| compound | space group | system | theory | remark | result |
|---|---|---|---|---|---|
| monoclinic Cu<sub>3</sub>Ni<sub>4</sub>Co | P2/m | (001)-plane biaxial strain: +2%, cell clamped out of plane | HSE06 | - | net spin moment 0.7 μB/atom |
| Nb5Mo | P4/mmm | +3.6% shear strain between [001] and [110] | AM05 | - | DOS within ~0.2 eV of E<sub>F</sub> 1.191 states/eV per atom |
| tetragonal Au<sub>3</sub>Pd<sub>4</sub>Cr | I4/mmm | FM state | r2SCAN-L | - | average volume per atom 16 Å³/atom |
| sigma-AlTa<sub>2</sub> | - | - | HSE06 | - | DOS within ~0.4 eV of E<sub>F</sub> 0.425 states/eV per atom |
| tetragonal Fe<sub>4</sub>WTi<sub>5</sub> | P4/mmm | 4 GPa | sX-LDA | - | DOS within ~0.2 eV of E<sub>F</sub> 0.364 states/eV per atom |
| tetragonal Al<sub>4</sub>Ni<sub>2</sub>CoTi | P4/mmm | - | GGA-PBEsol | - | average volume per atom 13 Å³/atom |
| hexagonal AgCo<sub>7</sub> | P-6m2 | - | GGA-PBEsol | - | unit-cell parameter a 5.048 Å; lattice parameter c 4.039 Å; mass per unit volume 9.695 g/cm3; mean distance to the closest neighbouring atom 2.447 Å; distance from silver to the closest atom in its first coordination shell 2.524 Å; maximum first-shell bond length around silver 2.537 Å |
| rhombohedral Zn<sub>4</sub>CdS<sub>2</sub>Se<sub>3</sub> | R3m | -2.4% (0001) biaxial strain | PET-OMat-S (machine-learned potential) | - | strain energy 9.979 meV per atom; ⟨σ<sub>∥</sub>⟩ (tension positive) -2.928 GPa |
| orthorhombic Ni<sub>2</sub>PdFe<sub>4</sub>Mn | Pmmm | - | GGA-PBEsol | - | E<sub>f</sub> 0.1 eV per atom |
| triclinic C<sub>12</sub>H<sub>16</sub>NiO<sub>2</sub>S<sub>8</sub> | P-1 | 2 GPa | HSE06+D3(BJ) | - | conduction-band effective mass 1.69 m₀ |
| tetragonal AlInIr<sub>2</sub>Ti<sub>2</sub>Mg<sub>2</sub> | P-4m2 | -1% (001) biaxial strain | MVS | - | threshold energy for strong absorption (10 per micrometer) 1.604 eV; optical reflectivity at a wavelength of 589 nm 56.87 %; n(589 nm) 5.778; extinction coefficient k at 589 nm 2.765; n(193 nm) 1.544; extinction coefficient k at 193 nm 2.378 |
| hexagonal Zn<sub>2</sub>CuPdSr<sub>4</sub> | P-6m2 | - | rVV10 | - | lowest optical phonon frequency at Γ (imaginary shown as negative) 19.38 cm⁻¹ |
| tetragonal CuPd<sub>2</sub>Zr | I4/mmm | - | HSE06 | - | DOS within ~0.2 eV of E<sub>F</sub> 0.322 states/eV per atom; average Fermi velocity 6.420 10⁵ m/s |
| trigonal SnMgPbS<sub>3</sub> | P3m1 | - | r²SCAN | - | average volume per atom 23 Å³/atom |
| orthorhombic Co<sub>5</sub>W | Cmmm | +2.4% (001) biaxial strain | EAM (force field) | doubtful: it relaxed to a cell whose proportions differ from the given one's by over 8% | strain energy 3.556 meV per atom; ⟨σ<sub>∥</sub>⟩ (tension positive) 1.045 GPa |
| tetragonal Sn<sub>4</sub>CdSe<sub>5</sub> | I4/m | 3 GPa | GGA-PBEsol | - | average volume per atom 24 Å³/atom |